Simulation summary

Si(100)-(2×1):Cl with one Cl on each dimer atom, etch step Cl2(g) → Cl (held as an anion, near the surface but with no covalent bond to it) + Cl (on the site's own Si and its neighbour Si), with the surface's Si-Si (the named bond) parted (the first reaction of Cl2 near the Si-Si dimer bond of (*Ge)(*Si)(*SiCl)SiCl; Ge in place of one of the site's Si neighbours), cell area 1.18 nm² | transition-state theory on HSE06-D3(BJ)//r²SCAN+rVV10 (remark: r2SCAN+rVV10 missed its lab check on barriers; another bond may react more easily) | log10 of the gas-surface reaction rate per open site in s⁻¹ at 1 Torr and 25 °C, gas phase as the initial state: -8.3 | log10 of the gas-surface reaction rate per open site in s⁻¹ at 1 Torr and 250 °C, gas phase as the initial state: -3.7 | log10 of the gas-surface reaction rate per open site in s⁻¹ at 1 Torr and 600 °C, gas phase as the initial state: -1.1 | log10 of the rate constant (s⁻¹) from the adsorbed state at 25 °C: -1.7 | log10 of the rate constant (s⁻¹) from the adsorbed state at 250 °C: 4.0
α-cristobalite SiO2(101) with 4.9 single silanols per nm², reaction O-Ru(C5H5)* + H2O → O-Ru(OH)* + CpH (co-reactant's ligand exchange; following O-H* + RuCp2 → O-Ru(C5H5)* + CpH; the grafted Ru is bonded to one O and one OH of the surface), 1.63 nm² cell | transition-state theory on HSE06-D3(BJ)//r²SCAN+rVV10 (remark: r2SCAN+rVV10 missed its lab check on barriers; a lower path may exist; a spin crossing wasn't calculated; the products lie above the transition state) | common logarithm of the barrier-crossing frequency per free site, in s⁻¹, from the gas at 1 Torr and 200 °C: -5.2 | common logarithm of the barrier-crossing frequency per free site, in s⁻¹, from the gas at 1 Torr and 300 °C: -4.1 | common logarithm of the barrier-crossing frequency per free site, in s⁻¹, from the gas at 1 Torr and 400 °C: -3.3 | log10 of the rate constant in s⁻¹ from the adsorbed state at 100 °C: -7.7 | log10 of the rate constant in s⁻¹ from the adsorbed state at 200 °C: -3.6 | log10 of the rate constant in s⁻¹ from the adsorbed state at 300 °C: -0.9